Calculated properties

- Mo(110) surface with θ_O = 0.5 ML in threefold hollow sites and (2×1) order, one impact of a neutral 35 eV Ar atom, incident along the normal, aimed at a point 0.1 Å from the highest atom, which is O, on a line that passes 0.10 Å from O 1.1 Å above the top and 1.65 Å from Mo at the top, slab at 0 K, at the moment of the greatest force on the projectile: r2SCAN molecular dynamics (remark: one trajectory, not a mean) force F exerted on the projectile 29.5 eV/Å, projectile distance to the closest oxygen atom 1.42 angstrom, projectile depth coordinate measured from the host's highest atom (positive into the solid) -1.90 angstrom, kinetic energy of the projectile 9.00 eV